Calculated properties

* 4 µm silicon layer with tellurium impurities and a doping concentration of 1×10^15 cm^-3: VASP (PBE, full mesh) first level above the valence edge 0.518 eV, last level's depth under the conduction edge 0.352 eV, log10 of the dark current -16.8 A/cm²